low-density a-InGaZnO4 model with ρ = 5.53 g·cm⁻³, O atom (bonded to 2 In, 1 Ga and 1 Zn; 3.04 Å from the defect) at interstitial H (charge -1; as H on metal; nearest metals In at 1.8 Å, In at 2.3 Å, Ga at 3.2 Å, Zn at 3.5 Å and Ga at 3.5 Å) by LAK on r2SCAN geometries (remark: such values missed their lab check; a learned potential made the glass; usually not the lowest form at this charge; the sign means little, as η is near 1) -> quadrupole coupling C_Q of ¹⁷O -2.18 MHz